Calculated properties

compound, space group, case, method, remark, result
gaseous GeF4(py), -, name: tetrafluoro(pyridine)germanium, binary-encounter-Bethe (BEB) theory on G0W0 levels//ωB97X-D3(BJ), not checked against measurements, total electron-impact ionization cross section at 12 eV 0.129 Å²; total electron-impact ionization cross section at 15 eV 0.974 Å²; total electron-impact ionization cross section at 20 eV 4.32 Å²; total electron-impact ionization cross section at 30 eV 10.5 Å²; total electron-impact ionization cross section at 50 eV 16.6 Å²; total electron-impact ionization cross section at 70 eV 18.7 Å²
a-In-Zn-O (cation ratio In:Zn = 5:1), -, "O atom (bonded to 2 In and 2 Zn at 2.05 to 2.22 Å), defect-free quenched configuration #4", HSE06 on r2SCAN geometries, such values missed their lab check; a learned potential made the glass, C_Q (e²qQ/h) of ¹⁷O 4.33 MHz
nitrided SiO2 on the polar faces of 4H-SiC, -, "Si atom (bonded to 1 H at 1.47 Å, 2 O at 1.63 to 1.64 Å and 1 N at 1.72 Å; bonded to the added H; 1.8 Å into the amorphous SiO2 from the interface at the Si face (0001) of 4H-SiC) at an O vacancy with added H (charge -1; 1.6 Å into the amorphous SiO2 from the interface at the Si face (0001) of 4H-SiC) in a stack", r2SCAN ΔSCF on HSE06 geometries, atoms' shifts narrowly missed their lab check; one small model of the interface; a lower structure may be missing; the frozen core made Si's shifts 12% too large in test molecules; includes this model's interface dipole, Si 2p core-level shift relative to the mean binding energy inside defect-free 4H-SiC 0.81 eV
H/diamond(001)-(2×1), -, "reaction NH2(g) + H* → NH3(g) (abstraction by a radical) at a surface C atom, 1.01 nm² simulation cell", r2SCAN+rVV10, -, q_Bader of the reacting C atom at the TS -0.11 e; q_Bader of the reacting H atom at the TS 0.24 e; q_Bader of the reacting N atom at the TS -0.89 e
"H2O2/NH3 oxidation of the Si-Si bond in SiH(OSiH3)2-SiH3, a cluster model of the native oxide on silicon, in water", -, "multi-step oxidation pathway, 3 extra explicit waters, 1 mol L⁻¹ pre-associated etchant", B3LYP-D4/C-PCM, "this method missed its lab check; rough, as its top isn't a saddle", free energy rise between the two structures that determine the ωB97M-V barrier (25 °C) 51.4 kJ/mol
"one In adatom at the A step of Pt(111), the step with a square microfacet", -, -, transition-state theory on RPBE with PBEsol's prefactor, "the same calculation in r2SCAN+rVV10 missed its lab check on barriers; only a scale, as the barrier is under 3 kT", k_terrace per path for hopping (T = 25 °C) 7.1e+10 s⁻¹; k_terrace per path for hopping (T = 100 °C) 1.3e+11 s⁻¹; k_terrace per path for hopping (T = 250 °C) 2.5e+11 s⁻¹; k_terrace per path for hopping (T = 400 °C) 3.6e+11 s⁻¹
Cu, #225, "Zn randomly substituted for Cu, 5.8 defects per 100 lattice sites", PBEsol, -, smallest nearest-neighbour separation between zinc atoms 2.59 angstrom; minimum interatomic distance r_min for Zn-Cu pairs 2.50 angstrom; smallest nearest-neighbour separation between copper atoms 2.49 angstrom
α-AlF3 (11-20) surface, -, "reaction Al(HCOO)* + F* + HCOOH(g) → Al(HCOO)2* + HF(g) at a top Al atom (originally bonded to 5 F), in-plane supercell area: 1.39 nm2", ωB97M-V//r2SCAN+rVV10, not checked against measurements, energy of reaction for ligand uptake -1.12 eV
reaction MoO2I2(g) + SiH2Cl2(g) → MoO2(SiHCl2)I(g) + HI(g), -, -, PW6B95-D3(BJ)//ωB97X-D3(BJ), not checked against measurements, 298 K activation enthalpy for the singlet channel measured from the separated-reactant asymptote 150.5 kJ/mol
monoclinic ZrO2, P21/c, "Ru on Zr's site, charge -1, spin 1/2, about C1 symmetry, nucleus: Ru with 6 O at 1.99 to 2.23 Å, part of the defect and with the most spin", PBEsol on HSE06 geometries, "transition-metal guests' couplings missed their lab check; the orbital term is left out, and may be large", ¹⁰¹Ru Fermi-contact hyperfine parameter 43.6 MHz; axial HFC constant b for Ru-101 (A_parallel = a + 2b) 30.4 MHz
Ge, #227, "ordered substitutional alloy with P occupying 1/16 of the Ge sites, electrically neutral R3m cell of Ge15P, tensile test along [111], fully relaxed apart from the imposed strain", r2SCAN, -, lateral strain ε_lat parallel to [1-10] at 15% axial extension -1.9 %; lateral strain ε_lat parallel to [1-10] at 17.5% axial extension -2.1 %; lateral strain ε_lat parallel to [1-10] at 20% axial extension -2.2 %
a-In-Ga-O (cation ratio In:Ga = 3:1), -, "In atom (bonded to 6 O; 3.96 Å from the defect) at an O vacancy holding one H (charge +1; as H on metal; the missing O was bonded to 3 In and 1 Ga; nearest metals In at 2.1 Å, Ga at 2.2 Å, In at 2.2 Å, In at 2.5 Å and In at 3.4 Å)", HSE06 on r2SCAN geometries, "such values missed their lab check, which had only other elements; a learned potential made the glass", ¹¹⁵In C_Q -260 MHz